r2SCAN molecular dynamics predicts that a struck N lattice atom in BN (F4̄3m) (PKA bonded to 4 B, 184-atom supercell, 0 K, recoil along [0.75 0.4 1], 54° from the direction to a bonded neighbor, impact parameter 0.9 Å relative to the N atom 2.4 Å ahead) (remark: not checked against measurements) has an energy stored in the relaxed damage (after a recoil of 32.6 eV) of 14.64 eV and an energy stored in the relaxed damage (after a recoil of 35.7 eV) of 14.64 eV.